Simulation summary

According to DFT-PBEsol, Cu GB diffusion in fcc Al (along the Σ3(112)[11̄0] STGB) (remark: the same calculation in r2SCAN missed its lab check) has a relative energy of substitutional Cu, referenced to the most stable Cu state there of 0.00 eV, an E(Cu_Al + V_Al pair) − E(most stable Cu state there) of 0.39 eV and a relative energy of the Cu interstitial or interstitialcy, referenced to the most stable Cu state there of 0.04 eV.
At the r²SCAN+rVV10 level, Mo(C₆H₆)₂ on H-terminated diamond(100)-(2×1), one H per dimer atom (molecular adsorption, coverage 0.99 nm⁻²) (remark: not checked against measurements) shows an adsorption energy, negative when adsorption is favourable of -0.51 eV.
At the r²SCAN-D4/SMD//B3LYP-D4 level, OH⁻ attack on the phosphosilicate glass (PSG) model cluster SiF₃-OPO(OH)₂ in water with rupture of the Si–O bond (with 3 extra explicit water molecules and 1 M etchant, via an associative route) (remark: this method missed its lab check) shows a Gibbs energy of activation at 25 °C taken as the largest increase from the reactants or any preceding minimum of 23.9 kJ/mol and a log10 k (Eyring, per bond, k in s⁻¹, 25 °C, 1 M etchant) of 8.6.
According to r²SCAN+rVV10, the etch step (*O)2SiF2 + FNO(g) → (*O)SiF3 + *ONO (FNO breaking the Si-O back bond; once the site has reacted with 1 HF) on amorphous SiO₂ surface bearing 4.1 OH per square nanometer (Si center, neighbors before reaction F (1.57 Å), F (1.58 Å), O (1.60 Å) and O (1.61 Å), scission of the 1.61 Å bond, 1.45 nm² cell) (remark: this method missed its lab check on barriers; a lower path may exist; one patch of a glass that a learned potential made; one site of one small amorphous model; the surface is metastable, as it has a lower form) has a ΔE‡ relative to the adsorbed reactants of 0.42 eV, an energy of the transition state with respect to the infinitely separated reactants of -0.10 eV and a reverse activation barrier of 0.38 eV.